First-principles data

BiCu4P3S4 in Pm by DFT (PBE) -> density of states N(E) averaged over approximately EF ± 0.4 eV 0.147 states/eV per atom
SrAgNiAs2 in I-4m2, under +2% of biaxial strain in the (001) plane by DFT (PBE) -> density of states N(E) averaged over approximately EF ± 0.4 eV 0.401 states/eV per atom
tungsten molybdenum telluride (W3MoTe8) in Pm by optB86b-vdW -> density of states N(E) averaged over approximately EF ± 0.4 eV 0.314 states/eV per atom
tantalum molybdenum oxide (TaMoO4) in P2_1/c by DFT (PBE) -> density of states N(E) averaged over approximately EF ± 0.4 eV 0.477 states/eV per atom